1. ThRu4As10P2 (C2/m): PBEsol enthalpy of formation -0.5 eV per atom
2. BrCs₆S (C2/m): optB86b-vdW average volume per atom 72 Å3/atom
3. spinel zinc indate (Fd3̄m): r2SCAN average volume per atom 13 Å3/atom
4. CuSi₂ (Fm3̄m), no spin: r2SCAN average volume per atom 15 Å3/atom